Computed values

compound  space group  theory  calculated direct gap Eg^dir [eV]
LiAuO  I4/mmm  HSE06  2.56